DFT results

Calculations on As<sub>3</sub>N<sub>5</sub> [C2/c] with r²SCAN yield an a of 8.830 Å, a b lattice parameter of 6.212 Å, a lattice parameter c of 9.901 Å, a density ρ of 4.009 g/cc, an avg. NN distance r<sub>NN</sub> of 1.733 Å and a conventional unit cell angle β of 115.9 degrees. Calculations on In3AlP2Sb2 [P-4m2] with HSE06 yield an a of 4.317 Å, a lattice parameter c of 12.18 Å, a density ρ of 4.950 g/cc and an avg. NN distance r<sub>NN</sub> of 2.608 Å. With PBE+U, we obtain for Mn<sub>2</sub>NiO<sub>2</sub>F<sub>5</sub> [P-1] an a of 5.925 Å, a b lattice parameter of 6.711 Å and a lattice parameter c of 7.448 Å. With r²SCAN, we obtain for Hf<sub>5</sub>Ga<sub>2</sub>C<sub>3</sub> [R-3m] (-0.8% biaxial strain in the (10-10) plane) an a of 3.285 Å, a lattice parameter c of 49.23 Å, a density ρ of 11.63 g/cc, an avg. NN distance r<sub>NN</sub> of 2.378 Å, a shortest Hf nearest-neighbour distance of 2.218 Å and a maximum distance from Hf to its first-shell neighbors of 2.348 Å. Calculations on MnFe8Ni3 [Pmmm] (at 7.5 GPa) with r²SCAN yield an a of 3.975 Å, a b lattice parameter of 3.999 Å, a lattice parameter c of 8.509 Å, a density ρ of 8.322 g/cc, an avg. NN distance r<sub>NN</sub> of 2.434 Å and a shortest Ni nearest-neighbour distance of 2.434 Å. With PBEsol, we obtain for Mn<sub>3</sub>Ge [Pm-3m] an a of 3.593 Å, a density ρ of 8.499 g/cc, an avg. NN distance r<sub>NN</sub> of 2.541 Å, a shortest Mn nearest-neighbour distance of 2.541 Å and a maximum distance from Mn to its first-shell neighbors of 2.541 Å. Calculations on C<sub>8</sub>H<sub>10</sub>N<sub>14</sub>O<sub>4</sub> [P-1] (-1% biaxial strain in the (001) plane) with HSE06+D3 yield an a of 5.318 Å, a b lattice parameter of 6.791 Å, a lattice parameter c of 10.56 Å, a density ρ of 1.720 g/cc, an avg. NN distance r<sub>NN</sub> of 1.176 Å and a shortest H nearest-neighbour distance of 1.015 Å. Calculations on Cs<sub>4</sub>CdZnGe<sub>2</sub> [C2/m] (+3% biaxial strain in the (001) plane) with r²SCAN yield an a of 8.408 Å, a b lattice parameter of 12.04 Å, a lattice parameter c of 6.555 Å, a density ρ of 4.279 g/cc, an avg. NN distance r<sub>NN</sub> of 3.183 Å and a shortest Ge nearest-neighbour distance of 2.425 Å. With r²SCAN, we obtain for FeAlGe [I4mm] an a of 3.151 Å, a lattice parameter c of 7.827 Å, a density ρ of 6.642 g/cc and an avg. NN distance r<sub>NN</sub> of 2.509 Å. With HSE06, we obtain for Cs<sub>3</sub>NbO<sub>4</sub> [Imm2] (+1.5% biaxial strain in the (001) plane) an a of 6.756 Å, a b lattice parameter of 9.298 Å, a lattice parameter c of 6.996 Å, a density ρ of 4.199 g/cc, an avg. NN distance r<sub>NN</sub> of 2.210 Å and a shortest Cs nearest-neighbour distance of 2.789 Å. With r²SCAN, we obtain for Si4Ge3Sn [Amm2] (at 1 GPa) an a of 3.981 Å, a b lattice parameter of 7.996 Å, a lattice parameter c of 11.29 Å, a density ρ of 4.148 g/cc and an avg. NN distance r<sub>NN</sub> of 2.415 Å. Calculations on ordered Hf<sub>0.75</sub>Zr<sub>0.25</sub>Fe [P4/mmm] with r²SCAN yield an a of 3.127 Å, a lattice parameter c of 12.51 Å, a density ρ of 11.54 g/cc and an avg. NN distance r<sub>NN</sub> of 2.703 Å.